Computed values

DD-PBE0 on HSE06 geometries run on monoclinic hafnium(IV) oxide, Si_Hf-Ti_Hf pair, charge -1, spin 1/2, about C1 symmetry, nucleus: Ti with 7 O at 2.01 to 2.33 Å and 1 Si at 2.83 Å, part of the defect and with the most spin (remark: transition-metal guests' couplings missed their lab check; much of the isotropic part may be the PAW potential's error; the orbital term is left out, and may be large) finished: ⁴⁷Ti isotropic hyperfine coupling constant = 44.0 MHz